Relaxed structures from a DFT study of Br on N's site in ScAl7N8 (Cm)

They can include metastable forms and reference structures, such as a clean host or a free molecule. Learned potentials proposed many of the starting structures, and made any amorphous part.

A periodic cell (Al28BrN31Sc4), relaxed in r2SCAN with forces of up to 0.20 eV/Å left:
64
Lattice="-5.0116 6.3218 5.4805 5.0116 6.3218 -5.4805 -5.0257 6.3218 -5.484" pbc="T T T"
Al 0.045 11.041 -8.18
N -0.692 9.501 -7.439
Al -2.453 12.641 -7.388
Al -2.544 9.479 -7.266
N -0.536 12.642 -7.338
Al -2.544 15.805 -7.268
N -3.035 12.642 -5.668
N -2.822 6.32 -5.469
Al -0.757 6.32 -5.463
Sc 0.035 9.432 -5.532
Al -4.953 9.54 -5.47
N 2.122 9.543 -5.468
Al -4.951 15.745 -5.471
N -3.046 9.548 -5.447
N -3.044 15.735 -5.449
N -0.499 11.112 -4.566
N -0.689 7.857 -4.467
N -5.502 8.023 -4.494
Al -2.547 8.011 -4.474
N -5.615 10.983 -4.493
Al -2.421 11.234 -4.532
Al -2.42 14.05 -4.532
N -5.615 14.303 -4.493
N -5.502 17.261 -4.494
Al 2.732 8.248 -4.36
Al 0.017 4.756 -2.757
Al 0.017 7.884 -2.757
Al 0.05 11.054 -2.783
N -3.089 4.728 -2.68
N 1.93 4.716 -2.741
Al -4.967 7.921 -2.7
N -3.09 7.912 -2.681
N 1.93 7.923 -2.741
N -3.141 10.944 -2.69
Al -5.013 11.033 -2.728
Al -5.013 14.251 -2.728
N -3.14 14.34 -2.69
Al -2.296 12.642 -2.52
N -0.635 6.32 -1.984
N -5.703 9.462 -1.958
Al -2.497 6.32 -1.85
Al -7.546 12.642 -1.92
N -5.649 12.642 -1.864
N -0.486 12.642 -1.938
Al -2.42 3.168 -1.807
N -0.505 3.162 -1.83
Al -2.42 9.472 -1.807
N -0.506 9.478 -1.829
Sc -4.976 9.53 -0.052
Al -4.964 6.32 -0.003
N -3.016 6.319 -0.004
Sc -0.015 6.321 -0.04
N -2.889 9.419 0.013
Sc -9.963 12.641 -0.004
Br -3.091 12.641 -0.049
Al -2.459 4.777 0.937
N -5.51 7.85 0.913
Al -2.459 7.862 0.937
Al -7.559 10.951 1.006
N -5.701 11.106 1.013
Al -2.28 10.715 1.12
N -3.076 4.727 2.742
Al -4.961 7.908 2.696
N -3.075 7.914 2.742

A periodic cell (Al56BrN63Sc8, charge -2, atomic moments summing to 0.8 μB), relaxed in r2SCAN with forces of up to 0.17 eV/Å left:
128
Lattice="-10.0372 -6.3218 -0.0035 10.0372 -6.3218 0.0035 0.0141 -6.3218 10.9645" pbc="T T T"
Al 0.034 -9.503 0.006
Al -6.014 -6.317 0.038
Sc -0.21 -6.322 0.022
N 2.06 -6.322 0.008
Al 5.016 -6.322 0.043
N 6.996 -6.32 0.031
Al 0.036 -3.139 0.006
Sc -5.013 -9.404 0.054
N -2.922 -9.449 0.054
Sc -5.009 -3.243 0.055
N -2.916 -3.19 0.054
Al -2.483 -11.035 0.949
Al 2.501 -7.872 0.937
Al 2.5 -4.772 0.938
N -0.576 -11.002 0.998
Al 2.353 -10.949 1.043
Al -7.679 -8.012 1.037
Al -2.203 -7.86 0.994
Al 7.555 -7.927 0.952
N 4.423 -7.835 0.986
Al -2.2 -4.776 1.001
N 4.422 -4.81 0.987
N -0.575 -1.64 0.998
N -0.353 -8.126 1.082
N -5.867 -7.874 1.093
N -5.876 -4.762 1.1
N -0.351 -4.517 1.083
Al -5.002 -11.072 2.744
Al -5.017 -7.878 2.745
Al 5.035 -7.893 2.747
Al -5.018 -4.763 2.747
N -3.086 -11.078 2.765
Al -0.046 -11.039 2.791
N 1.841 -11.037 2.842
N -8.193 -7.928 2.836
N -3.114 -7.917 2.752
Al 0.101 -7.934 2.805
N 1.999 -7.921 2.807
N 6.951 -7.887 2.769
Al 9.993 -7.925 2.794
N -3.114 -4.724 2.755
Al 0.102 -4.709 2.807
N 2 -4.722 2.807
Al -2.411 -6.321 3.548
N -0.661 -9.475 3.589
N -5.684 -6.321 3.557
N 4.42 -6.321 3.564
N -0.66 -3.167 3.589
Al -2.474 -12.643 3.671
N -0.568 -12.644 3.69
Al 2.47 -12.643 3.667
Al -7.444 -9.481 3.691
N -5.54 -9.477 3.687
Al -2.541 -9.471 3.651
Al 2.593 -9.484 3.694
N 4.497 -9.487 3.691
Al 7.497 -9.492 3.656
N -0.478 -6.321 3.686
Al 2.541 -6.322 3.669
N -2.939 -6.322 5.447
Sc -5.028 -12.644 5.505
N -2.961 -12.643 5.491
Al 0.022 -12.644 5.529
N 1.982 -12.644 5.525
N -7.963 -9.475 5.497
Al -4.979 -9.48 5.524
N -3.044 -9.486 5.51
Sc -0.001 -9.475 5.492
N 2.075 -9.492 5.5
Al 5.058 -9.485 5.527
N 6.994 -9.479 5.514
Sc 10.036 -9.49 5.497
Sc -5.001 -6.322 5.473
Al 0.02 -6.322 5.523
N 1.991 -6.322 5.522
Al -2.469 -14.211 6.433
Al 2.583 -14.238 6.438
Al -2.468 -11.075 6.433
Al 2.583 -11.051 6.437
Al 7.55 -11.079 6.431
Al -7.484 -11.038 6.426
Al -2.487 -7.886 6.428
Al 2.553 -7.928 6.429
N -0.583 -14.147 6.459
N -0.582 -11.14 6.458
N -5.608 -10.957 6.475
N 4.463 -10.976 6.487
N -5.574 -7.989 6.484
N 4.428 -8.008 6.477
N -0.61 -7.804 6.467
N -0.61 -4.839 6.466
Al -5.002 -14.206 8.244
N -3.082 -14.196 8.222
Al 0.107 -14.232 8.204
N 2.001 -14.236 8.232
Al -5 -11.082 8.246
N -3.08 -11.091 8.221
Al 0.107 -11.056 8.204
N 2.001 -11.053 8.232
Al 10.006 -11.058 8.223
N -8.176 -11.035 8.201
Al -0.03 -7.907 8.219
N 1.861 -7.932 8.203
Al 5.058 -11.031 8.263
N 6.97 -11.025 8.265
Al -4.98 -7.935 8.261
N -3.068 -7.941 8.261
N -0.409 -12.644 8.891
Al -7.638 -12.645 8.977
N -5.803 -12.646 9.007
N -0.631 -6.322 9.022
N -0.52 -15.797 9.133
Al 2.531 -15.818 9.129
Al -2.254 -12.647 9.08
Al 7.507 -12.644 9.138
N -5.623 -9.511 9.062
N -0.518 -9.49 9.133
Al 2.531 -9.471 9.128
N 4.414 -9.456 9.064
Al -2.43 -15.719 9.191
Al 2.559 -12.644 9.172
N 4.505 -12.644 9.152
Al -2.429 -9.567 9.19
N 1.963 -15.796 10.945
Br -3.79 -12.618 10.911
N 1.967 -9.49 10.946
N -7.935 -12.643 10.954
Sc 10.023 -12.643 10.959

A periodic cell (Al56BrN63Sc8, charge -1, atomic moments summing to 0.4 μB), relaxed in r2SCAN with forces of up to 0.14 eV/Å left:
128
Lattice="-10.0372 -6.3218 -0.0035 10.0372 -6.3218 0.0035 0.0141 -6.3218 10.9645" pbc="T T T"
Al 0.042 -9.524 0.014
Sc -5.015 -9.433 0.038
Al -5.946 -6.286 0.008
N 2.039 -6.338 0.021
Al 5.019 -6.338 0.044
N 6.995 -6.318 0.031
Al 0.043 -3.131 0.008
N -2.941 -9.45 0.054
Sc -0.192 -6.381 0.072
Sc -4.987 -3.269 0.052
N -2.871 -3.167 0.059
Al 2.507 -7.892 0.945
Al 2.508 -4.783 0.938
Al -2.484 -11.038 0.951
N -0.58 -11.016 1
Al -7.619 -7.994 1.019
Al -2.208 -7.878 1
N 4.43 -7.857 0.98
Al 7.57 -7.901 0.959
N -5.779 -7.827 1.036
N 4.418 -4.824 0.984
N -0.404 -4.541 1.042
N -0.562 -1.638 0.999
Al 2.371 -10.967 1.051
N -0.35 -8.158 1.103
N -5.858 -4.774 1.122
Al -2.231 -4.675 1.161
Al -5.008 -7.872 2.735
Al 5.03 -7.899 2.746
Al 5.034 -4.753 2.745
N -3.09 -11.078 2.764
Al 4.997 -11.083 2.783
Al -0.046 -11.047 2.795
N 1.842 -11.046 2.846
Al 0.101 -7.951 2.826
N -8.167 -7.931 2.813
N -3.112 -7.909 2.753
N 1.996 -7.928 2.814
N 6.949 -7.885 2.771
Al 10.012 -7.921 2.789
N -3.133 -4.712 2.816
Al 0.095 -4.717 2.792
N 1.982 -4.726 2.796
Al -2.545 -9.472 3.646
N -0.666 -9.488 3.599
N -5.686 -6.331 3.567
Al -2.414 -6.329 3.574
N 4.414 -6.323 3.555
N -0.655 -3.17 3.576
N -0.567 -12.652 3.697
Al 2.469 -12.651 3.674
Al -2.475 -12.641 3.669
Al -7.448 -9.485 3.684
N -5.545 -9.475 3.671
Al 2.583 -9.49 3.702
N 4.487 -9.485 3.699
Al 7.497 -9.47 3.682
N -0.482 -6.325 3.681
Al 2.536 -6.325 3.665
N 1.971 -12.653 5.529
N -2.969 -12.646 5.488
Al 0.017 -12.646 5.533
N -7.972 -9.476 5.493
Al -4.992 -9.481 5.517
N -3.054 -9.479 5.499
Sc -0.008 -9.482 5.501
N 2.063 -9.502 5.507
Al 5.042 -9.494 5.529
N 6.985 -9.485 5.516
Sc 10.03 -9.482 5.5
Sc -5.011 -6.333 5.483
N -2.947 -6.322 5.455
Al 0.018 -6.32 5.522
N 1.984 -6.322 5.519
Sc 4.997 -6.327 5.5
Al -2.483 -14.227 6.404
Al 2.565 -14.24 6.447
Al -2.475 -11.062 6.403
Al 2.565 -11.061 6.447
Al 7.55 -11.082 6.435
Al -7.492 -11.04 6.425
Al -2.488 -7.885 6.42
Al 2.537 -7.932 6.423
N -0.598 -14.139 6.488
N -0.592 -11.15 6.472
N -5.613 -10.962 6.473
N 4.448 -10.985 6.492
N -5.592 -7.998 6.491
N 4.41 -8.014 6.464
N -0.612 -7.804 6.468
N -0.609 -4.833 6.465
N -3.123 -14.25 8.186
Al 0.077 -14.213 8.239
N 1.97 -14.226 8.249
Al -5.006 -11.08 8.241
N -3.068 -11.069 8.198
Al 0.079 -11.056 8.22
N 1.972 -11.073 8.247
Al 10.009 -11.058 8.223
N -8.17 -11.044 8.206
Al -0.03 -7.904 8.219
N 1.859 -7.937 8.206
Al 4.997 -7.916 8.226
Al 5.051 -11.046 8.262
N 6.963 -11.032 8.264
Al -4.991 -7.934 8.262
N -3.078 -7.926 8.251
Al -2.339 -12.72 8.902
Al -7.624 -12.655 8.984
N -5.779 -12.673 9.012
N -0.517 -12.615 8.969
N -0.63 -6.322 9.029
N -0.527 -15.798 9.145
Al 2.525 -15.82 9.135
Al 7.509 -12.639 9.141
N -5.625 -9.513 9.064
N -0.529 -9.487 9.14
Al 2.517 -9.483 9.127
N 4.398 -9.476 9.056
Al -2.438 -15.744 9.194
Al 2.562 -12.651 9.186
N 4.495 -12.65 9.158
Al -2.438 -9.505 9.165
Br -3.678 -12.283 10.786
N 1.969 -15.815 10.953
N -7.898 -12.644 10.952
N 1.978 -9.49 10.958
Sc 0.018 -6.322 10.955

A periodic cell (Al28BrN31Sc4, charge +2), relaxed in HSE06:
64
Lattice="-5.0116 6.3218 5.4805 5.0116 6.3218 -5.4805 -5.0257 6.3218 -5.484" pbc="T T T"
Al 0.049 11.044 -8.162
N -0.637 9.471 -7.407
Al -2.519 9.443 -7.279
Al -2.435 12.642 -7.308
N -0.532 12.642 -7.307
Al -0.757 6.32 -5.464
Br 1.871 6.32 -5.462
Al -4.978 9.511 -5.48
N -3.064 9.481 -5.474
Sc 0.008 9.458 -5.48
N 2.085 9.517 -5.474
Sc -5.013 12.642 -5.488
N -2.951 12.642 -5.494
Al -4.978 15.773 -5.48
N -3.064 15.803 -5.474
Al -2.467 11.052 -4.605
Al -2.467 14.232 -4.605
N -0.68 7.857 -4.464
N -5.506 7.994 -4.484
Al -2.547 7.975 -4.466
N -5.611 10.975 -4.508
N -0.59 11.137 -4.517
N -5.611 14.308 -4.508
N -5.507 17.29 -4.485
Al 2.733 8.264 -4.318
N -3.076 11.03 -2.785
Al 0.044 11.046 -2.767
N -3.077 14.255 -2.785
N -3.084 4.718 -2.674
N 1.947 4.718 -2.686
Al 0.019 4.757 -2.736
Al -4.962 7.918 -2.682
N -3.084 7.922 -2.674
Al 0.019 7.884 -2.736
N 1.947 7.922 -2.686
Al -5.005 11.049 -2.748
Al -5.006 14.235 -2.748
Al -2.358 12.642 -2.256
N -0.551 12.642 -1.956
N -0.605 6.32 -1.934
N -5.648 9.491 -1.927
Al -7.525 12.642 -1.947
N -5.626 12.642 -1.872
Al -2.417 3.152 -1.821
N -0.516 3.154 -1.827
Al -2.492 6.32 -1.833
Al -7.531 9.519 -1.798
Al -2.417 9.488 -1.821
N -0.516 9.487 -1.827
Al -4.995 6.32 0.02
N -3.045 6.32 0.003
N -2.927 9.445 0.006
Sc -5.004 9.504 0.001
Sc -9.969 12.642 -0.014
N -7.838 12.642 -0.009
Al -2.461 4.777 0.916
Al -2.461 7.864 0.916
N -5.602 7.825 0.963
Al -7.558 10.987 1.015
N -5.691 11.105 1.017
Al -2.279 10.698 1.162
N -3.08 4.734 2.722
Al -4.967 7.916 2.713
N -3.081 7.907 2.722

A periodic cell (Al28BrN31Sc4), relaxed in HSE06:
64
Lattice="-5.0116 6.3218 5.4805 5.0116 6.3218 -5.4805 -5.0257 6.3218 -5.484" pbc="T T T"
Al 0.088 11.012 -8.087
Al -2.413 12.641 -7.355
N -0.616 9.44 -7.345
Al -2.507 9.474 -7.311
N -0.499 12.641 -7.275
Al -0.95 6.323 -5.463
N -3.049 9.535 -5.504
Al -4.951 9.555 -5.477
Sc -4.978 12.642 -5.479
N -2.909 12.642 -5.507
Al -4.946 15.728 -5.475
N -3.044 15.749 -5.506
Sc 4.936 6.318 -5.399
Sc 0.055 9.379 -5.422
N 2.164 9.384 -5.415
Al -2.429 11.061 -4.611
Al -2.427 14.223 -4.612
N -5.604 10.999 -4.51
N -0.55 11.116 -4.519
N -5.604 14.285 -4.509
N -0.815 7.87 -4.416
Al 2.865 7.897 -4.37
Al -2.689 8.004 -4.444
N -5.289 8.103 -4.416
N -5.273 17.176 -4.41
N -3.076 11.037 -2.797
N -3.075 14.25 -2.8
N 1.95 4.733 -2.713
Al 0.011 4.764 -2.748
Al 0.009 7.879 -2.745
N 1.948 7.908 -2.711
Al 0.031 11.041 -2.75
Al -5.032 11.063 -2.748
Al -5.032 14.22 -2.746
N -3.06 4.705 -2.581
Al -4.928 7.948 -2.61
N -3.064 7.938 -2.582
Al -2.394 12.643 -2.18
Al -7.621 12.642 -1.963
N -5.765 12.639 -1.955
N -0.588 6.321 -1.913
N -5.628 9.521 -1.868
N -0.574 12.643 -1.946
Al -2.403 3.122 -1.774
N -0.508 3.158 -1.817
Al -2.47 6.322 -1.784
Al -7.518 9.49 -1.831
Al -2.404 9.522 -1.772
N -0.509 9.484 -1.814
Br -3.649 12.667 -0.135
Al -4.961 6.321 0.045
N -7.901 12.643 -0.004
N -3.02 6.323 0.051
Sc -4.958 9.584 0.056
N -2.85 9.587 0.066
Al -2.447 4.707 0.934
Al -2.448 7.939 0.934
N -5.56 7.848 0.961
Al -7.702 10.961 1.036
N -5.823 11.097 1.058
Al -2.136 11.072 1.108
N -3.109 4.71 2.724
Al -4.979 7.923 2.73
N -3.107 7.931 2.725

A periodic cell (Al28BrN31Sc4, charge -1, net moment 1 μB), relaxed in HSE06 with forces of up to 0.13 eV/Å left:
64
Lattice="-5.0116 6.3218 5.4805 5.0116 6.3218 -5.4805 -5.0257 6.3218 -5.484" pbc="T T T"
Al 0.089 11.01 -8.072
Al -2.419 12.643 -7.367
N -0.616 9.436 -7.345
Al -2.5 9.491 -7.324
N -0.509 12.643 -7.279
Sc 4.856 6.322 -5.478
Al -4.939 9.557 -5.471
N -3.046 9.559 -5.511
Sc -4.967 12.643 -5.475
N -2.905 12.643 -5.514
Al -4.939 15.729 -5.471
N -3.045 15.727 -5.511
Al -1.002 6.321 -5.432
Sc 0.037 9.355 -5.421
N 2.142 9.435 -5.418
Al -2.424 11.076 -4.584
Al -2.423 14.21 -4.584
Al 2.894 7.947 -4.481
N -5.595 11.004 -4.502
N -0.545 11.107 -4.543
N -5.595 14.282 -4.502
N -0.878 7.882 -4.395
Al -2.766 8.001 -4.44
N -5.229 8.109 -4.387
N -5.228 17.178 -4.387
N 1.973 4.742 -2.767
Al 0.012 4.764 -2.759
Al 0.012 7.878 -2.759
N 1.973 7.901 -2.767
Al 0.05 11.028 -2.777
N -3.062 11.064 -2.768
N -3.062 14.222 -2.768
Al -5.019 11.078 -2.73
Al -5.019 14.208 -2.73
N -3.061 4.703 -2.554
N -3.061 7.939 -2.554
Al -4.922 7.954 -2.591
Al -7.644 12.643 -1.952
Al -2.336 12.643 -2.003
N -0.487 12.643 -2.046
N -0.571 6.321 -1.91
N -5.627 9.528 -1.865
N -5.78 12.643 -1.944
Al -2.394 3.103 -1.762
N -0.492 3.163 -1.816
Al -2.46 6.321 -1.78
Al -7.512 9.474 -1.844
Al -2.394 9.539 -1.763
N -0.492 9.479 -1.816
Br -3.735 12.645 -0.061
Al -4.961 6.321 0.04
N -7.933 12.643 -0.012
N -3.016 6.321 0.056
N -2.87 9.53 0.062
Sc -4.975 9.609 0.06
Al -2.443 4.718 0.938
N -5.556 7.857 0.938
Al -2.443 7.925 0.938
Al -7.777 10.963 1.04
Al -2.118 11.018 1
N -5.889 11.083 1.085
N -3.092 4.698 2.72
Al -4.961 7.936 2.704
N -3.092 7.945 2.72

A periodic cell (Al28BrN31Sc4, charge +1, net moment 1 μB), relaxed in HSE06 with forces of up to 0.17 eV/Å left:
64
Lattice="-5.0116 6.3218 5.4805 5.0116 6.3218 -5.4805 -5.0257 6.3218 -5.484" pbc="T T T"
Al 0.057 11.048 -8.18
N -0.639 9.475 -7.408
Al -2.519 9.434 -7.274
Al -2.43 12.641 -7.308
N -0.533 12.642 -7.31
N -2.734 6.317 -5.454
Al -0.768 6.32 -5.461
Br 1.899 6.32 -5.456
Al -4.978 9.507 -5.475
N -3.062 9.471 -5.469
Sc 0.006 9.458 -5.481
N 2.079 9.523 -5.483
Sc -5.004 12.646 -5.494
N -2.942 12.639 -5.49
Al -4.976 15.783 -5.479
N -3.06 15.807 -5.472
Al -2.461 11.04 -4.604
Al -2.462 14.24 -4.608
Al -2.552 7.943 -4.46
N -0.661 7.864 -4.457
N -5.52 8.042 -4.474
N -5.612 10.99 -4.523
N -0.588 11.13 -4.522
N -5.615 14.303 -4.521
N -5.524 17.246 -4.468
Al 2.732 8.286 -4.31
N -3.1 11.018 -2.791
Al -5.028 11.05 -2.755
Al 0.049 11.074 -2.755
Al -5.029 14.234 -2.754
N -3.102 14.268 -2.796
N -3.075 4.715 -2.667
N 1.943 4.716 -2.674
Al 0.018 4.75 -2.732
Al -4.955 7.913 -2.707
N -3.076 7.926 -2.662
Al 0.017 7.892 -2.734
N 1.944 7.92 -2.678
Al -2.397 12.645 -2.282
N -0.614 12.651 -2.038
N -0.606 6.321 -1.934
N -5.65 9.486 -1.931
Al -7.578 12.629 -1.886
N -5.63 12.642 -1.878
Al -2.415 3.15 -1.824
N -0.515 3.147 -1.827
Al -2.494 6.32 -1.832
Al -7.53 9.524 -1.797
Al -2.415 9.49 -1.82
N -0.517 9.494 -1.827
Al -5.004 6.319 0.018
N -3.055 6.32 0.001
N -2.932 9.437 0.004
Sc -5.004 9.506 -0.009
Sc -10.008 12.626 -0.024
Al -2.461 4.78 0.913
N -5.601 7.834 0.948
Al -2.464 7.857 0.921
Al -7.555 11.009 1.017
N -5.67 11.099 1.025
Al -2.283 10.679 1.173
N -3.073 4.726 2.712
Al -4.971 7.897 2.711
N -3.08 7.902 2.725

A periodic cell (Al28BrN31Sc4, charge -2, net moment 2 μB), relaxed in HSE06:
64
Lattice="-5.0116 6.3218 5.4805 5.0116 6.3218 -5.4805 -5.0257 6.3218 -5.484" pbc="T T T"
Al 0.09 11.009 -8.084
N -0.608 9.43 -7.36
Al -2.409 12.642 -7.412
Al -2.494 9.5 -7.339
N -0.497 12.642 -7.283
Al -4.94 9.56 -5.493
N -3.047 9.575 -5.531
Sc -4.947 12.642 -5.496
N -2.888 12.642 -5.537
Al -4.94 15.724 -5.492
N -3.047 15.709 -5.53
Al -1.054 6.321 -5.428
Sc 0.047 9.332 -5.437
N 2.155 9.406 -5.42
Al -2.415 11.083 -4.591
N -0.533 11.09 -4.575
Al -2.415 14.201 -4.591
Al 2.906 7.849 -4.501
N -5.584 11.009 -4.52
N -5.585 14.275 -4.52
N -0.921 7.896 -4.4
Al -2.819 8.011 -4.448
N -5.183 8.116 -4.405
N -5.187 17.167 -4.405
N 1.957 4.735 -2.77
Al 0.003 4.764 -2.777
Al 0.002 7.876 -2.776
N 1.957 7.905 -2.77
Al 0.076 11.013 -2.813
N -3.05 11.084 -2.777
N -3.05 14.199 -2.777
Al -5.008 11.091 -2.741
Al -5.008 14.192 -2.741
Al -4.921 7.953 -2.603
N -3.061 4.692 -2.545
N -3.062 7.948 -2.543
N -0.374 12.642 -2.13
Al -7.683 12.642 -1.975
N -5.81 12.641 -1.964
N -0.579 6.32 -1.923
Al -7.506 9.462 -1.858
N -5.62 9.532 -1.88
Al -2.243 12.641 -1.923
Al -2.388 3.071 -1.765
N -0.489 3.162 -1.837
Al -2.466 6.32 -1.785
N -0.489 9.478 -1.836
Al -2.389 9.57 -1.765
Al -4.952 6.32 0.033
Sc -4.966 9.628 0.043
N -7.959 12.642 -0.029
Br -3.819 12.647 -0.05
Sc -0.195 12.641 -0.029
N -3.007 6.32 0.055
N -2.858 9.557 0.061
Al -2.431 4.697 0.922
N -5.545 7.871 0.906
Al -2.431 7.944 0.922
Al -7.827 10.952 1.032
Al -2.107 11.114 0.979
N -5.93 11.068 1.079
N -3.072 4.675 2.698
Al -4.936 7.949 2.668
N -3.071 7.965 2.698

A periodic cell (Al28BrN31Sc4, charge -4), relaxed in HSE06:
64
Lattice="-5.0116 6.3218 5.4805 5.0116 6.3218 -5.4805 -5.0257 6.3218 -5.484" pbc="T T T"
Al 0.107 11.009 -8.054
Al -2.391 12.642 -7.494
N -0.615 9.432 -7.355
Al -2.498 9.524 -7.344
N -0.48 12.646 -7.253
Al -2.495 15.761 -7.347
Al 2.63 9.314 -7.187
N -2.874 12.643 -5.557
Al -4.927 9.563 -5.488
N -3.035 9.6 -5.535
Sc -4.926 12.643 -5.495
Al -4.927 15.722 -5.494
N -3.037 15.683 -5.543
Al -1.112 6.317 -5.398
Sc 0.013 9.327 -5.422
N 2.103 9.425 -5.383
Al 2.922 7.792 -4.586
Al -2.422 11.1 -4.573
N -0.542 11.092 -4.557
Al -2.421 14.19 -4.576
N -5.592 11.015 -4.521
N -5.59 14.272 -4.523
N -0.97 7.903 -4.38
Al -2.89 8.025 -4.419
N -5.072 8.138 -4.376
N -5.05 17.147 -4.375
N 1.927 4.728 -2.772
Al -0.018 4.767 -2.771
Al -0.01 7.874 -2.776
N 1.932 7.911 -2.777
Al 0.089 11 -2.8
N -3.068 11.104 -2.784
N -3.07 14.186 -2.784
Al -5.012 11.107 -2.728
Al -5.013 14.184 -2.731
Al -4.905 7.961 -2.577
N -3.05 4.678 -2.473
N -3.048 7.967 -2.483
N -0.227 12.645 -2.149
Al -7.763 12.645 -1.957
N -5.859 12.648 -1.963
N -0.587 6.323 -1.906
N -5.624 9.537 -1.871
N -0.485 3.173 -1.823
Al -2.473 6.323 -1.752
N -0.482 9.469 -1.831
Al -2.14 12.648 -1.752
Al -2.377 9.653 -1.708
N -7.985 12.646 -0.014
Br -3.892 12.604 -0.016
Sc -0.219 12.643 -0.012
Al -4.956 6.324 0.063
N -3.014 6.323 0.092
N -2.899 9.536 0.097
Sc -4.992 9.647 0.061
Al -2.44 4.691 0.936
N -5.551 7.878 0.923
Al -2.438 7.95 0.937
Al -2.083 11.168 0.901
Al -7.913 10.935 1.064
N -5.998 11.053 1.109
N -3.059 4.652 2.705
Al -4.923 7.968 2.68
N -3.06 7.993 2.704

A periodic cell (Al28BrN31Sc4, charge -3, net moment 1 μB), relaxed in HSE06:
64
Lattice="-5.0116 6.3218 5.4805 5.0116 6.3218 -5.4805 -5.0257 6.3218 -5.484" pbc="T T T"
Al 0.1 11.005 -8.074
Al -2.404 12.644 -7.459
N -0.622 9.43 -7.366
Al -2.49 15.766 -7.366
Al -2.505 9.504 -7.33
N -0.492 12.64 -7.275
N -2.881 12.643 -5.555
N -3.05 15.693 -5.564
Al -4.941 9.555 -5.492
N -3.046 9.585 -5.52
Sc -4.937 12.637 -5.505
Al -4.939 15.711 -5.507
Al -1.09 6.305 -5.419
Sc 0.023 9.328 -5.44
N 2.113 9.424 -5.411
Al 2.907 7.793 -4.614
Al -2.419 11.099 -4.574
N -0.54 11.089 -4.58
Al -2.419 14.204 -4.607
N -5.585 11.009 -4.521
N -5.592 14.265 -4.534
N -0.944 7.886 -4.402
Al -2.855 8.006 -4.443
N -5.143 8.114 -4.4
N -5.122 17.144 -4.401
N 1.93 4.721 -2.752
Al -0.021 4.762 -2.778
Al -0.001 7.872 -2.788
N 1.947 7.901 -2.801
Al 0.083 10.999 -2.826
N -3.04 11.123 -2.757
N -3.078 14.218 -2.817
Al -5.002 11.107 -2.736
Al -5.021 14.191 -2.749
Al -4.927 7.952 -2.602
N -3.059 4.684 -2.517
N -3.065 7.956 -2.524
N -0.301 12.628 -2.159
Al -7.726 12.637 -1.974
N -5.839 12.645 -1.968
N -0.588 6.323 -1.923
N -5.614 9.537 -1.88
N -0.485 3.168 -1.834
Al -2.474 6.32 -1.777
N -0.496 9.475 -1.845
Al -2.393 9.595 -1.76
Al -2.187 12.752 -1.846
Al -2.383 3.024 -1.737
Al -4.957 6.322 0.04
Sc -4.966 9.646 0.047
N -7.98 12.638 -0.03
Br -3.863 12.584 -0.034
Sc -0.216 12.644 -0.035
N -3.013 6.326 0.065
N -2.849 9.569 0.072
Al -2.437 4.693 0.92
N -5.545 7.881 0.903
Al -2.434 7.951 0.922
Al -7.887 10.933 1.037
Al -2.088 11.138 1.018
N -5.98 11.043 1.089
N -3.064 4.659 2.689
Al -4.931 7.954 2.669
N -3.068 7.976 2.695

A periodic cell (Al28BrN31Sc4, charge +1, net moment 1 μB), relaxed in HSE06 with forces of up to 0.11 eV/Å left:
64
Lattice="-5.0116 6.3218 5.4805 5.0116 6.3218 -5.4805 -5.0257 6.3218 -5.484" pbc="T T T"
Al 0.057 11.051 -8.183
N -0.639 9.477 -7.411
Al -2.518 9.438 -7.278
Al -2.427 12.642 -7.306
N -0.529 12.642 -7.308
Al -0.758 6.32 -5.454
Br 1.879 6.32 -5.452
Al -4.972 9.502 -5.478
N -3.056 9.471 -5.47
Sc 0.012 9.458 -5.487
N 2.084 9.519 -5.478
Sc -5.005 12.642 -5.491
N -2.941 12.642 -5.489
Al -4.972 15.782 -5.478
N -3.056 15.813 -5.47
N -2.718 6.32 -5.423
Al -2.461 11.043 -4.604
Al -2.461 14.241 -4.604
N -0.65 7.869 -4.453
N -5.511 8.02 -4.48
Al -2.531 7.956 -4.452
N -5.612 10.981 -4.523
N -0.586 11.13 -4.528
N -5.612 14.304 -4.523
N -5.511 17.264 -4.48
Al 2.739 8.274 -4.313
Al -5.033 11.049 -2.753
N -3.107 11.016 -2.796
Al 0.042 11.071 -2.76
Al -5.033 14.235 -2.753
N -3.107 14.268 -2.796
N -3.075 4.715 -2.662
Al 0.026 4.748 -2.731
N 1.95 4.72 -2.678
Al -4.955 7.911 -2.703
N -3.075 7.925 -2.662
Al 0.026 7.892 -2.731
N 1.95 7.92 -2.678
Al -2.423 12.642 -2.272
N -0.643 12.642 -2.038
N -0.601 6.32 -1.933
N -5.65 9.485 -1.931
Al -7.59 12.641 -1.873
N -5.637 12.642 -1.876
Al -2.416 3.147 -1.82
N -0.516 3.147 -1.825
Al -2.489 6.32 -1.83
Al -7.529 9.523 -1.798
Al -2.416 9.493 -1.82
N -0.516 9.493 -1.825
Sc -9.969 12.641 -0.066
Al -5 6.32 0.018
N -3.049 6.32 0.003
N -2.928 9.443 0.003
Sc -5 9.504 -0.006
Al -2.461 4.778 0.916
Al -2.461 7.862 0.917
N -5.598 7.832 0.952
Al -7.543 11.007 1.028
N -5.662 11.093 1.028
Al -2.272 10.688 1.167
N -3.075 4.727 2.716
Al -4.97 7.892 2.72
N -3.076 7.913 2.717
